Computed values

1. PtVSe2Te2 [Pm, monoclinic]: LDA magnetization M 0.1 μ_B/atom
2. nickel mercury fluoride (NiHgF<sub>3</sub>) [Pm-3m]: PBE+U magnetization M 0.4 μ_B/atom
3. vanadium platinum telluride (VPt<sub>2</sub>Te<sub>6</sub>), sheet: PBE magnetization M 0.2 μ_B/atom
4. hexagonal VBaSe<sub>3</sub>, (0001) biaxial strain, ε = -3%: PBE magnetization M 0.2 μ_B/atom
5. BaFe2SnO6 [P4/mmm]: PBEsol magnetization M 0.6 μ_B/atom
6. MoTiMn2O7 [Cm], on the lattice of Mn2GeMoO7: PBEsol+U magnetization M 0.9 μ_B/atom
7. Fe-Co compound FeCo<sub>2</sub> [C2/m], ε<sub>biax</sub> = +3% in the (001) plane, all other strains zero: PBEsol magnetization M 2.0 μ_B/atom
8. siderite (FeCO3) [R-3c], -1% biaxial strain in the (11-20) plane: PBEsol magnetization M 0.8 μ_B/atom
9. cerium platinum silicide (CePtSi<sub>2</sub>) [Cmcm], (100) biaxial strain, ε = +0.5%: PBE magnetization M 0.1 μ_B/atom
10. Er-V compound ErV [P-6m2]: PBEsol magnetization M 1.4 μ_B/atom
11. Bi2RuFeO6 [C2/m]: LDA magnetization M 0.5 μ_B/atom
12. Rb2AgFe3F12 [C2/m]: PBE+U magnetization M 0.3 μ_B/atom